Calculated properties

hcp Co in #194, W–vacancy defect pair (W_Co–V_Co), in the energetically most favorable arrangement on its migration route | RPBE | local magnetic moment on the solute atom: -0.6 μB | defect-induced change in total magnetic moment: -5.5 μB